Computed values

LAK on r²SCAN geometries predicts that a Ga atom (bonded to 4 O; 2.99 Å from the defect) at interstitial H (charge -1; as a hydroxyl; nearest metals Ga at 2.3 Å, Zn at 2.6 Å, Ga at 2.7 Å, Ga at 3.0 Å and In at 3.6 Å) in low-density amorphous structure of InGaZnO4 at 5.24 grams per cubic centimetre (remark: such values missed their lab check; a learned potential made the glass; metals trap two of the electrons, and in HSE06 such forms are almost never as stable as charge +1) has a gallium-71 quadrupolar coupling C_Q of 13.3 MHz.